First-principles data

At the optB88-vdW//rev-vdW-DF2 level, conversion of surface-bound Mo(N(CH₃)₂)4 into Mo(CH₃NCH₂)(N(CH₃)₂)3* and an adsorbed H atom on a (110) molybdenum surface with a coadsorbed NH layer of 9.1 per nm² (supercell area of 1.75 nm²) (remark: the same calculation in rev-vdW-DF2 missed its lab check on clean surfaces' barriers; the layer has a lower arrangement that the search missed; the layer rearranges into a higher form than its reference, and a lower one may exist) shows an energy of the transition state relative to the gas-phase reactant of -0.72 eV and an energy of the transition state less that on the clean surface, both relative to the gas of 2.81 eV.

According to RPBE//rev-vdW-DF2, SiH(CH₃)₃* → Si(CH₃)₃* + H* on Ru(0001) already carrying 9.8 × 10¹⁴ O adatoms/cm² (supercell area of 1.02 nm²) (remark: any barrier to entering the layer is left out) has an energy of the transition state relative to the gas-phase reactant of 0.28 eV.

According to rev-vdW-DF2, the reaction Rh(C2H4)2(acac)* → Rh(CH3C(O)CHC(CH2)O)(C2H4)2* + H* on Rh(211) precovered with 7.9 O per nm² (1.78 nm² cell, acac: acetylacetonate) (remark: this method missed its lab check on clean surfaces' barriers; the surface itself rearranges; any barrier to entering the layer is left out) has an energy of the transition state relative to the gas-phase reactant of -0.13 eV.

At the optB88-vdW//rev-vdW-DF2 level, the dissociation of Ir(CH₂CHCH₂)(CO)₃* into Ir(CO)₃* and CH₂CHCH₂* on the Ir(211) surface precovered with CH₂CHCH₂ at 2.2 nm⁻² (supercell area of 1.82 nm²) (remark: the same calculation in rev-vdW-DF2 missed its lab check on clean surfaces' barriers; only an estimate, as no saddle converged) shows an energy of the transition state relative to the gas-phase reactant of -2.91 eV and an energy of the transition state less that on the clean surface, both relative to the gas of 0.70 eV.